Q: What does r²SCAN+rVV10 with HSE06 band edges give for an Ag-on-Mg antisite defect (Ag_{Mg}) in Ag1 Al1 Mg2 Se4 [I-42m]?
A: The unpaired electrons (charge 0) is 1 and the unpaired electrons (charge -1) is 0.00.

Task: estimate the r²SCAN+rVV10 with HSE06 band edges result for a W-on-Pa substitution (W_{Pa}) in K3 Pa1 S6 Sn2 [C2/m].
Answer: unpaired electrons (charge +1) 0.00, unpaired electrons (charge 0) 1, unpaired electrons (charge -1) 2 and unpaired electrons (charge -2) 3